{"compound": "CF3 adsorbed on Ir(100)", "method": "r2SCAN+rVV10//rev-vdW-DF2", "remark": "the same calculation in rev-vdW-DF2 missed its lab check", "E_f [HF(g)/CH4(g)/H2(g) reference] [eV]": 1.85}
{"compound": "V_Si near the interface of SiO2 on strain-relaxed Si0.5Ge0.5(001)", "system": "distance 3.3 Å into Si0.5Ge0.5 from interface 2, 2 Ge + 2 Si coordinated site, EF at VBM of Si0.5Ge0.5, elemental Si reference", "method": "HSE", "remark": "one site in one model; a nearby site is lower; a lower state of another sort isn't counted; not checked against measurements", "formation energy of the -1 charge state [eV]": 3.70, "formation energy of the -2 charge state [eV]": 4.51}
{"compound": "oxygen vacancy (V_O) close to the interface between amorphous La2O3 and amorphous SiO2", "system": "layer: amorphous SiO2, distance from interface 2: 5.8 Å, bonded atoms: 2 Si, Fermi level: VBM of a-La2O3, reference: O2 molecules", "method": "HISS", "remark": "one site in one model; includes a wider rearrangement of the stack; not converged with the cell's size; an unsure charge correction; not checked against measurements", "formation energy of the +2 charge state [eV]": -0.71}
{"compound": "oxygen vacancy near the a-Al2O3/β-Ga2O3(-201) interface", "system": "3.4 Å into the amorphous Al2O3 from interface 1, at a site bonded to 3 Al, Fermi level at the VBM of β-Ga2O3, against O2 molecules", "method": "HSE", "remark": "one site in one model; a lower structure may be missing; not checked against measurements", "formation energy of the +2 charge state [eV]": -2.34}
{"compound": "Si_C near the nitrided SiO2/4H-SiC(11-20) interface", "system": "6.8 Å into the 4H-SiC from interface 2, at a site bonded to 4 Si, Fermi level at the VBM of 4H-SiC, against Si and graphite", "method": "HSE", "remark": "one site in one model; not checked against measurements", "formation energy of the +2 charge state [eV]": 4.05, "formation energy of the +1 charge state [eV]": 3.92, "formation energy of the 0 charge state [eV]": 4.22}
{"compound": "SiCl/CoSi(100) adsorption system (Co/Si-terminated, precovered with 13.7 Si atoms nm⁻²)", "system": "cell cross-section 1.17 nm^2", "method": "r2SCAN+rVV10//rev-vdW-DF2", "remark": "the same calculation in rev-vdW-DF2 missed its lab check on clean surfaces; the surface itself rearranges; the slab's lower magnetic state isn't used", "E_f [SiH4(g)/HCl(g)/H2(g) reference] [eV]": -1.47, "E_ads − E_ads(clean surface), positive if weaker [eV]": 0.05}
{"compound": "missing As atom near the interface of a HfO2 film on GaAs(110)", "system": "0.9 Å into the GaAs from interface 1, the upper (110) face of GaAs against HfO2, at a site bonded to 3 Ga + 1 Hf, Fermi level at the VBM of GaAs, against grey As", "method": "HISS", "remark": "one site in one model; not checked against measurements", "formation energy of the +3 charge state [eV]": 1.77, "formation energy of the +2 charge state [eV]": 2.23}
{"compound": "HCO adsorbed on the (0001) surface of Ru precovered with 3.1 Me-amd per nm²", "system": "1.59 nm² cell, Me-amd: N,N'-dimethylacetamidinate", "method": "RPBE//rev-vdW-DF2", "remark": "the same calculation in rev-vdW-DF2 missed its lab check on clean surfaces; an adsorbed state may be short-lived", "E_f [CH4(g)/H2O(g)/H2(g) reference] [eV]": 2.70}
{"compound": "SiH2I adsorbed on Ru/Si-terminated CsCl-type RuSi(110) precovered with 12.3 O per nm²", "system": "0.97 nm² cell", "method": "r2SCAN+rVV10//rev-vdW-DF2", "remark": "the same calculation in rev-vdW-DF2 missed its lab check on clean surfaces; the surface itself rearranges; the layer rearranges into a lower form than its reference; an adsorbed state may be short-lived; the layer has a lower arrangement that the search missed; the search may have missed a lower arrangement of the layer; may include a further rebuilding of the surface", "E_f [SiH4(g)/HI(g)/H2(g) reference] [eV]": -1.38, "E_ads − E_ads(clean surface), positive if weaker [eV]": 1.04}
{"compound": "Zn replacing Al near the interface of an amorphous Al2O3 layer on amorphous InGa3Zn2O8", "system": "5.2 Å into the amorphous Al2O3 from interface 1, at a site bonded to 6 O, Fermi level at the VBM of amorphous InGa3Zn2O8, against hcp Zn and fcc Al", "method": "HISS", "remark": "one site in one model; a hybrid's energy for a metal is a doubtful reference; not checked against measurements", "formation energy of the 0 charge state [eV]": 6.59, "formation energy of the -1 charge state [eV]": 8.49}
{"compound": "H interstitial near the interface of a-SiO2 and the (-201) face of β-phase Ga2O3", "system": "1.6 Å into the amorphous SiO2 from interface 2, bonded to 1 O at charge +1, bonded to 1 Ga at charge -1, Fermi level at the VBM of β-Ga2O3, against H2 molecules", "method": "HSE", "remark": "one site in one model; not checked against measurements", "formation energy of the -1 charge state [eV]": 4.00}
{"compound": "an O vacancy near the interface of HfO2 on GaN(0001)", "system": "2.1 Å into the amorphous HfO2 from interface 2, the N face, (000-1), of GaN against HfO2, at a site bonded to 3 Hf, Fermi level at the VBM of GaN, against O2 molecules", "method": "r²SCAN", "remark": "one site in one model; not checked against measurements", "formation energy of the +1 charge state [eV]": 4.39, "formation energy of the 0 charge state [eV]": 6.75}
{"compound": "N replacing O near the interface of an amorphous Al2O3 layer on amorphous In3GaZn2O8", "system": "2.4 Å into the amorphous In3GaZn2O8 from interface 1, at a site bonded to 2 Ga + 1 Zn, Fermi level at the VBM of amorphous In3GaZn2O8, against N2 molecules and O2 molecules", "method": "r²SCAN", "remark": "one site in one model; includes a wider rearrangement of the stack; not converged with the cell's size; not checked against measurements", "formation energy of the +3 charge state [eV]": 1.75, "formation energy of the +1 charge state [eV]": 4.13}
{"compound": "N replacing O near the interface of an amorphous HfO2 layer on amorphous InGaZn4O7", "system": "0.2 Å into the amorphous InGaZn4O7 from interface 2, at a site bonded to 2 Hf + 1 Zn, Fermi level at the VBM of amorphous InGaZn4O7, against N2 molecules and O2 molecules", "method": "HISS", "remark": "one site in one model; not converged with the cell's size; not checked against measurements", "formation energy of the +5 charge state [eV]": -7.29}
{"compound": "S replacing O near the interface of amorphous HfO2 on a single WS2 layer", "system": "1.3 Å into the amorphous HfO2 from interface 1, at a site bonded to 3 Hf, Fermi level at the VBM of monolayer WS2, against orthorhombic S8 and O2 molecules", "method": "HSE06+D3(BJ)", "remark": "one site in one model; not checked against measurements", "formation energy of the +1 charge state [eV]": 2.21, "formation energy of the 0 charge state [eV]": 2.44}
{"compound": "N replacing O near the interface of an amorphous Al2O3 layer on amorphous InGaZnO4", "system": "5.2 Å into the amorphous Al2O3 from interface 2, at a site bonded to 3 Al, Fermi level at the VBM of amorphous InGaZnO4, against N2 molecules and O2 molecules", "method": "HISS", "remark": "one site in one model; includes a wider rearrangement of the stack; not converged with the cell's size; an unsure charge correction; not checked against measurements", "formation energy of the +5 charge state [eV]": -7.09, "formation energy of the +3 charge state [eV]": -1.75}
{"compound": "CH2CHCHCH2-precovered Mo(110) (1.8 CH2CHCHCH2 per nm²) with adsorbed CH2OH", "system": "cell cross-section 1.12 nm^2", "method": "optB88-vdW//rev-vdW-DF2", "remark": "the same calculation in rev-vdW-DF2 missed its lab check on clean surfaces; the layer has a lower arrangement that the search missed", "E_f [CH4(g)/H2O(g)/H2(g) reference] [eV]": 0.53, "E_ads − E_ads(clean surface), positive if weaker [eV]": 0.05}
{"compound": "O_i near the a-SiO2/a-InGaZnO4 interface", "system": "5.7 Å into the amorphous InGaZnO4 from interface 1, bonded to 1 In + 1 O + 1 Zn at charge +2, bonded to 2 Ga + 1 In + 1 Zn at charge -2, Fermi level at the VBM of amorphous InGaZnO4, against O2 molecules", "method": "HISS", "remark": "one site in one model; not converged with the cell's size; an unsure charge correction; its depth differs with its charge; not checked against measurements", "formation energy of the +2 charge state [eV]": -2.32}
{"compound": "single H substituting for one O in amorphous In–La oxide of composition In:La = 5:1", "system": "site-averaged, Fermi level at the conduction band minimum (n-type limit), ½O2 and ½H2 references", "method": "r²SCAN", "remark": "a learned potential made the glass; not checked against measurements", "energy required to form the defect in charge state +1 [eV]": 3.04}
{"compound": "single O vacancy near where Al2O3 meets the As-terminated (001) face of GaAs", "system": "1.8 Å into the amorphous Al2O3 from interface 1, the upper As-terminated (001) face of GaAs against Al2O3, at a site bonded to 3 Al, Fermi level at the VBM of GaAs, against O2 molecules", "method": "HSE", "remark": "one site in one model; not checked against measurements", "formation energy of the 0 charge state [eV]": 5.99, "formation energy of the -1 charge state [eV]": 7.50, "formation energy of the -2 charge state [eV]": 8.92}
{"compound": "O interstitial defect in the vicinity of the orthorhombic HfO2(100)/a-SiO2 interface", "system": "1.2 Å into the amorphous SiO2 from interface 1, bonded to 2 O at charge +2, bonded to 1 Hf + 1 Si at charge -2, Fermi level at the VBM of orthorhombic HfO2, against O2 molecules", "method": "HSE", "remark": "one site in one model; not converged with the cell's size; not checked against measurements", "formation energy of the -2 charge state [eV]": 5.93}
{"compound": "CH3NH adsorbed on Al/Cu-terminated θ-CuAl2(101)", "method": "rev-vdW-DF2", "remark": "this method missed its lab check", "E_f [CH4(g)/NH3(g)/H2(g) reference] [eV]": -0.05}
{"compound": "CHCHCHCCH adsorbed on Al-terminated NiAl(100)", "method": "rev-vdW-DF2", "remark": "this method missed its lab check", "ΔE_form (ref. CH4(g) and H2(g)) [eV]": 4.28}
{"compound": "CHOH(ad) on a Rh(111) slab preloaded with 1.3 acac ligands per nm²", "system": "1.57 nm² cell, acac: acetylacetonate", "method": "r2SCAN+rVV10//rev-vdW-DF2", "remark": "the same calculation in rev-vdW-DF2 missed its lab check on clean surfaces; the slab's lower magnetic state isn't used", "E_f [CH4(g)/H2O(g)/H2(g) reference] [eV]": 0.97}